Compound	Space group	System	Functional	Density of states within about 0.4 eV of the Fermi energy [states/eV per atom]
Ge3 Pd1 Pt7 Si5	Pm	neutral platinum vacancy defect (VPt) (next to 1 Ge, 4 Pt and 5 Si), periodic cell with 32 atoms	TPSS	0.270